Computed values

We ran RPBE on rev-vdW-DF2 geometries on Hf single atom on pristine 1H-phase NbS$_2$ monolayer, free-standing (remark: not checked against measurements) and found that its barrier to pass through the sheet from where it lands is 3.04 eV.
When antipolar orthorhombic ZrO$_2$ (space group Pbca) in which lanthanum and cerium substitute for 6.25% and 3.12% of the cations, respectively, and 1.56% of the oxygen sites are left empty to compensate (zero stress, one Zr$_{29}$La$_2$CeO$_{63}$ special quasirandom structure (SQS)) is calculated with r²SCAN+rVV10, the mean Bader charge of La is 2.14 e, the mean Bader charge of Zr is 2.68 e, the mean Bader charge of Ce is 2.41 e and the mean Bader charge of O is -1.34 e.
We ran DFT (r2SCAN) on V_O near the orthorhombic Hf$_{0.5}$Zr$_{0.5}$O$_2$(100)/amorphous SiO$_2$ interface (1.8 Å into the amorphous SiO2 from interface 1, total charge 0, reaction: Si-Si + a free H atom → Si• + H-Si, or a bridge of H) (remark: one path at one site in one model; an end point may not be fully relaxed; may include a change elsewhere in the stack; not checked against measurements) and found that its energy of the initial state relative to the neutral site alone and a free H atom is -0.05 eV.
We ran HISS on oxygen vacancy in amorphous In–Ga–O (In:Ga = 1:2) (180-atom model no. 1, E$_F$ = E$_{CBM}$, chemical potential from ½O$_2$) (remark: a learned potential made the glass; not checked against measurements; a lower path may be missing) and found that its lowest formation energy plus long-range migration barrier (charge +2) is 4.50 eV.
We ran rev-vdW-DF2//r²SCAN+rVV10 on the reaction O-H* + Ru(EtCp)(NC4H4) → O-Ru(EtCp)* + pyrrole (Ru(EtCp)(NC4H4) = (ethylcyclopentadienyl)(pyrrolyl)ruthenium) at a full inhibitor layer of acetic acid (bound by AcOH + OH* → C2H3O2* + H2O; 3.4 per nm²) on amorphous SiO2 with 4.1 OH per nm² (1.45 nm² cell) (remark: not checked against measurements; one patch of a glass that a learned potential made; the separated products may be too high; the slab has a lower form) and found that its reaction energy (from the separated reactants to the separated products) is 0.99 eV.
We ran HSE06 on r²SCAN geometries (VASP) on Ge_In at the (111) intrinsic stacking fault in AsIn (F$\bar{4}$3m) (charge state +1, relative to its bulk site on the lower-energy side of the polar fault) (remark: not checked against measurements; uncertain by about 0.005 eV from the potential step across the fault) and found that its site energy (0.4 Å from the fault's middle towards the cation face, in hexagonal stacking) is 0.027 eV, its site energy (3.1 Å from the fault's middle towards the anion face, in hexagonal stacking) is 0.047 eV and its site energy (4.0 Å from the fault's middle towards the cation face, in cubic stacking) is -0.001 eV.
We ran DFT (r2SCAN) on an O atom (neighbours Zn at 1.99 Å (which has 3 O), In at 2.08 Å (5 O), In at 2.11 Å (5 O), Zn at 2.42 Å (4 O); 2.39 Å from the defect) at an O vacancy (charge 0; the missing O was bonded to 1 In and 3 Zn; nearest metals Zn at 1.5 Å, Zn at 1.7 Å, Zn at 1.7 Å, Zn at 2.7 Å and In at 3.0 Å) in non-crystalline In-Zn oxide of metal composition In:Zn = 1:1 (remark: such values missed their lab check; a learned potential made the glass; it may ionize in a larger cell; includes a lasting rearrangement of the glass) and found that its quadrupole coupling C_Q of ¹⁷O is 3.33 MHz and its field-gradient asymmetry η is 0.36.
When yttrium on the silicon site (Y$_{\mathrm{Si}}$) in beta-N$_4$Si$_3$ (charge 0, spin 1/2, about Cs symmetry, nucleus: Si with 4 N at 1.70 to 1.73 Å, 1.73 Å from the atom with the most spin) is calculated with DD-PBE0 on HSE06 geometries, the net spin on the atom (in its Voronoi cell) is 0.006 electrons.
When molybdenum on the hafnium site (Mo$_{\mathrm{Hf}}$) in m-HfO$_2$ (M$_{tot}$ = 2 μ_B at q = -2, M$_{tot}$ = 1 μ_B at q = -3) is calculated with DD-r²SCAN (remark: one charge is never the lowest (negative U); the host also self-traps holes; such values missed their lab check), the vertical emission energy if radiative (hole capture at charge -3) is 4.82 eV.
When gaseous CuS⁺ (triplet, cation of: copper monosulfide) is calculated with ωB97X-D3(BJ), the Cu-S distance is 2.144 Å.
When silicon-doped Hf$_{0.5}$Zr$_{0.5}$O$_2$ in the polar Pca2_1 phase, Si on 6.25% of cation sites ((001) layer biaxially strained by -2%, one Hf$_{15}$Zr$_{15}$Si$_2$O$_{64}$ quasirandom cell, no configurational averaging) is calculated with DFT-PBEsol (remark: not checked against measurements), the lattice constant a is 5.177 Å, the lattice constant b is 4.918 Å and the lattice constant c is 5.086 Å.
We ran ωB97M-V//ωB97X-D3(BJ) on the gas-phase dissociative ionization e⁻ + Mo(C4H6)(CO) → Mo(C4H6) + CO⁺ + 2 e⁻ (ligand: butadiene) (remark: not checked against measurements; a ground state's spin is unsure) and found that its thermochemical threshold energy at 0 K is 16.17 eV.
We ran rev-vdW-DF2 on r²SCAN+rVV10 geometries on Cu adatom on a free-standing 1H-MoTe$_2$ monolayer with a V_Te2 column vacancy (top and bottom Te of the same column missing) (remark: not checked against measurements; leaving the opening costs more) and found that its barrier to pass through the sheet from where it lands is 0.89 eV.
We ran PBE0-D3(BJ) on r²SCAN+rVV10 geometries on the reaction Si-O + HF → Si-F + H-O of one molecule with one Si-O bond in amorphous silicon oxycarbide with 9% C and no H (modelled as Si42C10O64) (at one 1.7 Å bond picked for a low transition state, with the attacked Si bonded to 3 O and 1 C, and the leaving O to 2 Si at an angle of 125° to the bond) (remark: not checked against measurements; the glass is a bond-switching model) and found that its energy of the molecule beside the bond before it reacts (relative to the free gas and the empty glass) is -0.33 eV.
When SrTiO$_3$ perovskite (epitaxial (001) film, -2% in-plane biaxial strain, I4cm symmetry, axes a$_{pc}$ ≤ b$_{pc}$) is calculated with DFT-PBEsol (remark: not checked against measurements), the lattice constant a is 3.815 Å, the lattice constant b is 3.815 Å, the lattice constant c is 3.981 Å, the volume per formula unit is 57.94 Å³ and the mean bond angle at the anions that join octahedra is 169.0 degrees.
When substitutional Er on the C site in zincblende carborundum (relaxed off-site Er, interstitial–vacancy-like configuration, defect charge +3) is calculated with DFT-PBEsol (remark: from a small supercell, whose images affect the defect strongly), the distance from Er to Si (the 2 nearest Si among the neighbors of Er and of its starting site) is 2.45 Å, the stretching force constant between Er and Si (the 2 nearest Si among the neighbors of Er and of its starting site) is 13.6 eV/Å², the distance from Er to C (the 4 nearest C among the neighbors of Er and of its starting site) is 2.49 Å, the stretching force constant between Er and C (the 4 nearest C among the neighbors of Er and of its starting site) is 2.4 eV/Å², the distance from Er to Si (the 3rd to 4th nearest Si among the neighbors of Er and of its starting site) is 2.78 Å and the stretching force constant between Er and Si (the 3rd to 4th nearest Si among the neighbors of Er and of its starting site) is 6.0 eV/Å².
When surface-bound CH on the mixed Co/Si-terminated (100) plane of CoSi (supercell area of 1.17 nm²) is calculated with r²SCAN+rVV10//rev-vdW-DF2 (remark: not checked against measurements; the energy of spin polarization is rev-vdW-DF2's; the slab's lower magnetic state isn't used), the mean formation energy per adsorbate (3.4 per nm², against CH4(g) and H2(g)) is 1.26 eV.
We ran ωB97M-V/SMD//B3LYP-D4 on the aqueous reaction HF + SiH(GeH3)2(SiH3) → SiHF(GeH3)2 + SiH4 (undissociated molecules at 1 mol/L in pure water, no explicit solvent) (remark: checked against only a few measurements; the continuum hydrates HF too weakly) and found that its Gibbs energy of reaction at 25 °C is -96.5 kJ/mol and its electronic energy of reaction is -87.6 kJ/mol.
When aqueous acid attack by H3O⁺ on cluster-modeled AlAs (AlCl2(H2O)-AsH2) with hydrolytic Al-As bond rupture (reactants plus 3 explicit H2O, etchant conc. 1 M, hydrolysis route) is calculated with r²SCAN-D4/SMD//B3LYP-D4 (remark: this method missed its lab check; the change with temperature is unreliable; the metal has fewer neighbors than in many solids, so may react far more easily than its film; the metal may hold too few waters; ωB97M-V's barriers on metals are below measured ones), the log10 of the Eyring rate per bond in s⁻¹ (80 °C, 1 mol/L of etchant) is 7.3 and the log10 of the Eyring rate per bond in s⁻¹ (160 °C, 1 mol/L of etchant) is 6.4.
When the gas-phase dissociation InMeCl2 → InMeCl + Cl is calculated with CCSD(T)//ωB97X-D3(BJ) (remark: not checked against measurements), the bond dissociation energy at 0 K is 3.94 eV.
When a surface Cu atom (bonded to O; 1.2 Å below the surface's top heavy atom; one of 4 alike) of pristine Cu$_2$O(111) is calculated with HSE06 ΔSCF on r²SCAN+rVV10 geometries (remark: its lab check passed, but had no case like this; another termination may be more stable; the surface is metastable, as it has a lower form; its calibration, in a metal, may not carry over; less sure for a transition metal in a compound), the core-level Cu 2p3/2 binding energy (from the vacuum level, calibrated to one measured line) is 937.76 eV.
We ran r²SCAN ΔSCF on HSE06 geometries on the mean line of the regular Hf atoms inside the amorphous Hf0.5Zr0.5O2 in a stack of Hf$_{0.5}$Zr$_{0.5}$O$_2$ on SiO$_2$/Si(001) (remark: one small model of the interface) and found that its difference of the Hf 4f binding energy from that of gaseous HfF4 (the solid's counted from the valence band maximum of Si, and the gas's from the vacuum level) is -8.16 eV.
We ran PBE0-D3(BJ)/SMD//B3LYP-D4 on the aqueous-phase reaction in which HO$_2$⁻ oxidizes the Ge-Ge bond of the germanium model cluster GeH$_2$(GeH$_3$)-GeH$_3$ (one-step oxidation pathway at c$_{etchant}$ = 1 M, model with 3 additional explicit H₂O) (remark: this method missed its lab check; the change with temperature is unreliable; ωB97M-V's barriers for Ge and SiGe are far above those from measured etch rates) and found that its log10 of the Eyring rate per bond in s⁻¹ (80 °C, 1 mol/L of etchant) is -4.8.
We ran rev-vdW-DF2 on H interstitial inside the layer of free-standing monolayer 2H-WS$_2$ (remark: depends on the cell's size; the same atoms are lower as another defect; such values missed their lab check) and found that its transition level above valence band (0/-1) is 2.11 eV, its transition level below conduction band (0/-1) is -0.24 eV and its transition level relative to the vacuum level (0/-1) is -3.82 eV.
When PF$_3$* on Rh(111) is calculated with rev-vdW-DF2 (remark: this method missed its lab check), the adsorption energy (negative if bound) is -1.81 eV and the formation energy (against HF(g), PH3(g) and H2(g)) is -3.21 eV.
We ran HSE06 + one-dimensional multiphonon theory on the bismuth–vacancy pair (Bi$_{\mathrm{Ge}}$–V$_{\mathrm{Ge}}$) in Ge (M$_{tot}$ = 2 μ_B at q = -1, M$_{tot}$ = 1 μ_B at q = -2) (remark: the spin is unsure; depends on the cell's size; from an extrapolated curve; other routes probably dominate; such values missed their lab check badly, and real capture can be far faster) and found that its direct multiphonon capture cross-section at 300 K (hole capture at charge -2) is 6.3e-22 cm², its direct multiphonon capture cross-section at 450 K (hole capture at charge -2) is 4.7e-20 cm², its direct multiphonon capture coefficient at 300 K (hole capture at charge -2) is 1.2e-14 cm³/s and its activation energy of the capture cross-section near 300 K (hole capture at charge -2) is 0.28 eV.
We ran RPBE//rev-vdW-DF2 on the reaction MoHO2Cl* + H* → MoO2Cl* + H2* on Mo(110) (remark: this method puts whole depositions too far uphill) and found that its reaction energy (each species adsorbed separately) is 0.92 eV.
We ran r²SCAN with HSE06 band edges on phosphorus in an interstitial position (P$_{\mathrm{i}}$) in ferroelectric LiNbO$_3$ (R3c) (atoms exchanged with reservoirs of the pure elements) (remark: a lower state may be missing; an unsure finite-size correction; not checked against measurements) and found that its formation energy with Fermi level in mid gap is -3.07 eV and its most stable charge with Fermi level in mid gap is 5 e.
When a Ga atom (neighbours O at 1.85, 1.88, 1.92 and 2.00 Å; nearest metal Ga at 3.18 Å; 1.77 Å from the defect) at an O vacancy (charge +1; the missing O was bonded to 1 In and 2 Ga; nearest metals Ga at 1.8 Å, In at 2.0 Å, Ga at 2.5 Å, Ga at 3.4 Å and Ga at 3.5 Å) in non-crystalline In-Ga oxide of metal composition In:Ga = 1:5 is calculated with LAK on r²SCAN geometries (remark: not checked against measurements; a learned potential made the glass; the isotropic part lacks core polarization), the isotropic ⁶⁹Ga hyperfine coupling is 489 MHz, the principal ⁶⁹Ga hyperfine value (smallest in size) is 473 MHz, the principal ⁶⁹Ga hyperfine value (middle in size) is 475 MHz and the principal ⁶⁹Ga hyperfine value (largest in size) is 520 MHz.
We ran ωB97M-V//ωB97X-D3(BJ) on the gas-phase ion-pair formation e⁻ + RuCpEt(CO) → RuCpEt⁻ + CO⁺ + e⁻ (remark: not checked against measurements) and found that its thermochemical threshold energy at 0 K is 15.85 eV.
We ran RPBE ΔSCF on r²SCAN+rVV10 geometries on a C atom (bonded to H and 2 C, and to 2 W of the surface; one of 2 alike) of intact adsorbed (2,4-dimethylpentadienyl)(ethylcyclopentadienyl)ruthenium on pristine tungsten (110) substrate (0.88 nm⁻² coverage) (remark: its lab check passed, but had no case like this; partly dissociated, with a bond stretched by over 18%) and found that its core-level C 1s binding energy (from the Fermi level, calibrated to one measured line) is 284.39 eV.
We ran DFT (r2SCAN) on InGaZnO$_4$:Sb (R3m) at a doping concentration of 7.7×10²⁰ cm⁻³ (6.25% of Ga replaced) (crystalline, separate Ga and Zn layers, periodic dopants (q = 0), undoped r2SCAN cell, w/o SOC) (remark: not checked against measurements; one dopant per cell can't show mixed charge states) and found that its number of free carriers per dopant in the host's bands is 0.00.